r2SCAN+rVV10 predicts that H2O2 adsorbed on bare Mo(110) (coverage 0.89 per nm², reacted: split into 2 × OH (on Mo), 1 O-O bond opened) has a shortest bond from adsorbate O to surface Mo of 2.14 Å.